Simulation summary

At the r²SCAN level, the germanium–cadmium complex (Ge_Ga–Cd_Ga) in GaN (gallium nitride) (net charge 0 e) (remark: such values missed their lab check, which had only other elements) shows a Ga 2p XPS binding energy shift from the pristine host (initial-state approximation, one atom 2.8 Å away from the defect center) of 0.03 eV, an initial-state Ga 2p core-level binding-energy shift relative to the perfect crystal, averaged over 4 atoms 4.2 Å from the defect center of 0.22 eV, an initial-state ΔE_B(Ga 2p), defective minus perfect crystal, for a single atom 4.8 Å from the defect centre (lower signed value of 2 site types there) of -0.23 eV and an initial-state chemical shift of the gallium 2p binding energy, referenced to the perfect lattice, for the atom with the higher value of 2 distinct kinds lying 4.8 Å from the centre of the defect of 0.17 eV.